Simulation summary

- thermal ALD of RuAl on Al/Ru-terminated RuAl(110) from RuCp2, then AlH(CH3)2, doses: 10 Pa for 2 s then 100 Pa for 10 s, with 5 s purges: a mean-field microkinetic model on rev-vdW-DF2 (worse than guessing on published processes) (remark: this model missed its lab check; the model has no sink for the precursor's carbon, so any that stays limits growth; no growth of RuAl, with solid C favoured; that may be false, as this functional puts deposition too far uphill; not yet steady) net growth per cycle of aluminum at a deposition temperature of 300 °C 0.00 atoms/nm², net growth per cycle of ruthenium at a deposition temperature of 300 °C 0.00 atoms/nm², net growth per cycle of aluminum at a deposition temperature of 400 °C 0.014 atoms/nm², net growth per cycle of ruthenium at a deposition temperature of 400 °C 0.00 atoms/nm²
- Ni2Al3 growth by thermal ALD on aluminum-terminated Ni2Al3(10-11) from nickel N,N'-dimethylacetamidinate, Ni(Me-amd)2, then AlCl3 and finally H2, doses: 10 Pa for 2 s then 100 Pa for 10 s then 100 Pa for 10 s, with 5 s purges, Me-amd: N,N'-dimethylacetamidinate: a mean-field microkinetic model on RPBE//rev-vdW-DF2 (worse than guessing on published processes) (remark: this model missed its lab check; growth from the precursor alone may be false; the precursor already loosens a ligand as it lands; the model has no sink for the precursor's carbon, so any that stays limits growth; saturation is unsure, as dense layers rebuild the surface; self-limited growth, off the film's composition, with solid C favoured; not yet steady; growth that counts as self-limited may still rise with the dose) net growth per cycle of aluminum at a deposition temperature of 400 °C 0.00 atoms/nm², net growth per cycle of nickel at a deposition temperature of 400 °C 0.30 atoms/nm²
- thermal ALD of ZrAl3 on Al-terminated D023-ZrAl3(110) from ZrI4, then Al(CH3)3, doses: 10 Pa for 2 s then 100 Pa for 10 s, with 5 s purges: a mean-field microkinetic model on rev-vdW-DF2 (worse than guessing on published processes) (remark: this model missed its lab check; saturation is unsure, as dense layers rebuild the surface; no growth of ZrAl3, with solid C favoured; that may be false, as this functional puts deposition too far uphill) net growth per cycle of aluminum at a deposition temperature of 300 °C 0.00 atoms/nm², net growth per cycle of zirconium at a deposition temperature of 300 °C 0.00 atoms/nm²
- thermal ALD of CoAl on Al/Co-terminated CoAl(110) from Co(acac)3, then Al(N(CH3)2)3, then H2, doses: 10 Pa for 2 s then 100 Pa for 10 s then 100 Pa for 10 s, with 5 s purges, acac: acetylacetonate: a mean-field microkinetic model on r2SCAN+rVV10//rev-vdW-DF2 (worse than guessing on published processes) (remark: this model missed its lab check; the model has no sink for the precursor's carbon, so any that stays limits growth; the slab's lower magnetic state isn't used; no growth of CoAl, with solid AlN favoured; that may be false, as this functional puts deposition too far uphill) net growth per cycle of aluminum at a deposition temperature of 300 °C 0.76 atoms/nm²
- NiAl-on-NiAl(100) thermal ALD (Al-terminated starting surface, Ni(CO)<sub>4</sub> pulse then AlH(CH<sub>3</sub>)<sub>2</sub> pulse), doses: 10 Pa for 2 s then 100 Pa for 10 s, with 5 s purges: a mean-field microkinetic model on optB88-vdW//rev-vdW-DF2 (worse than guessing on published processes) (remark: this model missed its lab check; growth from the precursor alone may be false; the model has no sink for the precursor's carbon, so any that stays limits growth; saturation is unsure, as dense layers rebuild the surface; the cycles deposit an excess of the co-reactant's metal, with solid Al2O3 favoured; the co-reactant alone keeps depositing its own metal; the precursor alone deposits more if its residues can form a compound) net growth per cycle of aluminum at a deposition temperature of 300 °C 140000 atoms/nm², net growth per cycle of nickel at a deposition temperature of 300 °C 0.010 atoms/nm²
- thermal ALD of CuAl on Al/Cu-terminated η2-CuAl(001) (axes b < c < a) from Cu(hfac)2, then Al(CH3)2Cl, then H2, doses: 10 Pa for 2 s then 100 Pa for 10 s then 100 Pa for 10 s, with 5 s purges, hfac: hexafluoroacetylacetonate: a mean-field microkinetic model on r2SCAN+rVV10//rev-vdW-DF2 (worse than guessing on published processes) (remark: this model missed its lab check; the precursor already loosens a ligand as it lands; the model has no sink for the precursor's carbon, so any that stays limits growth; saturation is unsure, as dense layers rebuild the surface; the cycles deposit an excess of the co-reactant's metal, with solid Al2O3 favoured; the co-reactant alone keeps depositing its own metal) net growth per cycle of aluminum at a deposition temperature of 300 °C 2.1 atoms/nm², net growth per cycle of copper at a deposition temperature of 300 °C 0.0071 atoms/nm², net growth per cycle of aluminum at a deposition temperature of 400 °C 140 atoms/nm², net growth per cycle of copper at a deposition temperature of 400 °C 0.00 atoms/nm²
- thermal ALD growth of Al<sub>3</sub>Ta on the aluminum-terminated (110) surface of Al<sub>3</sub>Ta by alternating exposures to Ta(CH<sub>3</sub>O)<sub>5</sub> (first) and Al(CH<sub>3</sub>CH(CH<sub>2</sub>)CH<sub>3</sub>)3 (second), doses: 10 Pa for 2 s then 100 Pa for 10 s, with 5 s purges: a mean-field microkinetic model on rev-vdW-DF2 (worse than guessing on published processes) (remark: this model missed its lab check; the model has no sink for the precursor's carbon, so any that stays limits growth; saturation is unsure, as dense layers rebuild the surface; by-products leave only because the model's crowding weakens their binding; the cycles deposit an excess of the co-reactant's metal, off the film's composition, with solid Al2O3 favoured; the co-reactant alone keeps depositing its own metal; not yet steady) net growth per cycle of aluminum at a deposition temperature of 200 °C 8700 atoms/nm², net growth per cycle of tantalum at a deposition temperature of 200 °C 0.41 atoms/nm²
- thermal ALD of TiAl on Al-terminated γ-TiAl(110) from Ti(N(CH3)2)2Cl2, then AlH(CH3)2, doses: 10 Pa for 2 s then 100 Pa for 10 s, with 5 s purges: a mean-field microkinetic model on r2SCAN+rVV10//rev-vdW-DF2 (worse than guessing on published processes) (remark: this model missed its lab check; growth from the precursor alone may be false; the model has no sink for the precursor's carbon, so any that stays limits growth; some by-products' volatility is assumed; saturation is unsure, as dense layers rebuild the surface; the slab's lower magnetic state isn't used; growth, off the film's composition, with solid AlN favoured; the co-reactant alone keeps depositing its own metal; not yet steady) net growth per cycle of aluminum at a deposition temperature of 300 °C 9.5 atoms/nm², net growth per cycle of titanium at a deposition temperature of 300 °C 1.6 atoms/nm²